Formula & Case & Functional & Remark & Binding energy of occupied level 13 (counted from the highest, with levels of like energy grouped) [eV] & Binding energy of occupied level 14 (counted from the highest, with levels of like energy grouped) [eV] & Binding energy of occupied level 15 (counted from the highest, with levels of like energy grouped) [eV] & Binding energy of occupied level 16 (counted from the highest, with levels of like energy grouped) [eV] & Binding energy of occupied level 17 (counted from the highest, with levels of like energy grouped) [eV] & Binding energy of occupied level 18 (counted from the highest, with levels of like energy grouped) [eV] \\
\hline
gaseous Ru(allyl)(cod) & name: (allyl)(1,5-cyclooctadiene)ruthenium & G0W0@ωB97X-D3(BJ)//ωB97X-D3(BJ) & not checked against measurements & 12.4 & 12.8 & 13.0 & 13.7 & 14.2 & 14.6 \\